ωB97M-V/SMD//B3LYP-D4 gives the transition state in the aqueous oxidation of the Ge-Ge bond of GeH(GeH3)2-GeH3 (a cluster model of germanium) by peracetic acid with HF (3 further explicit waters, etchant at 1 mol/L, its parts already together, one-step oxidation; at this point: 2 Ge-O bonds form, Ge-Ge breaks, O-O breaks and H transfer) (remark: probably too high, as this functional overestimates saddles with a long O-O bond) a Ge-Ge Wiberg bond order (bond to the leaving group) of 0.75, an intrinsic atomic orbital charge on the central Ge of 0.10 e, an intrinsic atomic orbital charge on the leaving Ge of 0.36 e and a Ge-O Wiberg bond order (forming bond) of 0.21.

ωB97M-V/SMD//B3LYP-D4 gives the first intermediate in the aqueous cleavage of the Ge-Ge bond of Ge(GeH3)(OH)2-GeH3 (a cluster model of germanium) by OH⁻ (no further explicit waters, etchant at 1 mol/L, associative path; at this point: adduct) a Ge-Ge Wiberg bond order (bond to the leaving group) of 0.90, an intrinsic atomic orbital charge on the central Ge of 0.97 e and an intrinsic atomic orbital charge on the leaving Ge of 0.19 e.